formula; space group; case; functional; remark; net moment [μB per atom]
CoCrO3; R3c; -; PBE+U; -; 0.60
CdCl2-type cobalt(II) chloride; -; -; LDA; -; 1.00
Cr3Fe3GaBi; Pm; -4.5% uniaxial strain along [100]; PBEsol; doubtful; 0.70
CoPt3Cu2; P3m1; -; PBEsol; -; 0.38
RhCu; P-6m2; -1% biaxial strain in the (0001) plane; PBEsol; doubtful; 0.00
MnCd3; P4/mmm; -; PBEsol; -; 0.00
Mn2Fe3PdNi4; P4mm; +1.5% uniaxial strain along [110], other dimensions held; PBE; -; 1.85
MnFePd2; Pmmm; on the lattice of MnFeNi2; PW91; -; 1.77